Computed values

Calculations on Ta2Zr3HfN6 (C2) with r²SCAN (remark: doubtful: the cell and its end members may not have kept one structure) yield an alloy formation enthalpy from the Immm parent compounds Hf2TaN3 and Zr2TaN3 of -3.116 meV atom⁻¹. With HSE, we obtain for K2Te (Cmcm) a theoretical bandgap of 1.93 eV. With MACE-MPA-0 (machine-learned potential), we obtain for Mo3V2Nb4 (P-3m1) an enthalpy of formation of -0.06 eV/atom. Calculations on Al2GaCuSc3Ge2 (Amm2) with r²SCAN yield an enthalpy of formation of -0.68 eV/atom.